Simulation summary

* Mg4Pt2InGe (space group P-6m2): r²SCAN second-order elastic constant C11 181 GPa, second-order elastic constant C12 106 GPa, second-order elastic constant C13 30.2 GPa, second-order elastic constant C33 162 GPa, second-order elastic constant C44 42.3 GPa
* In8MgCa2 (space group P4/mmm): r²SCAN mean interband ε″ (800–2500 nm) 59
* TaGaBaO5 (space group C2/c): r²SCAN splitting of the top two valence bands 0.07 eV
* YBiSe3 (space group P21/m): r2SCAN+rVV10 NN Y–Se separation 2.80 Å, NN Bi–Se separation 2.82 Å